## Sr2Cu3O5 in Cmmm
r2SCAN results
least plasma energy over polarisations: 0.54 eV
share of sunlight that a flat surface absorbs: 56 %
plasmonic quality −ε1/ε2 at 633 nm: 0.00
reflectance at 633 nm: 31 %
contrast of the reflectance between polarisations at 633 nm: 53 points

## MgI3(SCN) in Pmn21
r2SCAN+rVV10 results
remark: without LO-TO splitting
highest zone-center phonon: 2235 cm⁻¹